Computed values

orthorhombic strontium bismuth oxide (Sr₂Bi₂O₅) (Pnma), single point on the r2SCAN geometry / G0W0 from r2SCAN / calculated Eg (direct): 4.03 eV
orthorhombic cesium copper chloride (Cs₂CuCl₄) (Pnma) / HSE06+D3 / calculated Eg (direct): 2.55 eV
monoclinic aluminum iodide (AlI₃) (P2₁/c) / PBE+D3 / calculated Eg (direct): 2.98 eV
skutterudite CoSb₃, single point on the r2SCAN geometry / HISS / calculated Eg (direct): 1.05 eV [experiment: band gap 0.23 eV (skutterudite)]
orthorhombic B₄O₇Sr (Pmn2₁) / SCAN / calculated Eg (direct): 8.38 eV
orthorhombic cesium lutetium sulfide (CsLu₇S₁₁) (Cmce), cell and ions relaxed in r2SCAN+rVV10 / HSE06 / calculated Eg (direct): 2.87 eV
Cd2SnO4 (Pbam) / r²SCAN / calculated Eg (direct): 1.12 eV
orthorhombic CsHO (Cmc2₁) / PBE0 / calculated Eg (direct): 6.05 eV